Calculated properties

rhombohedral hafnium(IV) nitride (Hf₃N₄) (space group R-3m, #166) by AM05 (remark: doubtful: it includes the strain energy of another functional's geometry) => energy per atom referenced to the I-43d structure 47.13 meV per atom